We ran r2SCAN on Ir (fcc) sigma-7 (321)[-111] symmetric tilt grain boundary with Zn solute (solute on the Ir site 3.5 Å away from the interface plane, boundary area of 0.83 nm² per solute atom) (remark: this method missed its lab check) and found that its segregation energy from a substitutional site in bulk Ir (negative if bound) is -0.14 eV.